## Mg₂SnSiN₄ [I4̄2m], at 4 GPa
HSE06+BSE results
index of refraction at 589 nm (excitons included): 2.327

## SbN₉ [R3̄], at 4 GPa
G0W0+BSE results
index of refraction at 589 nm (excitons included): 2.230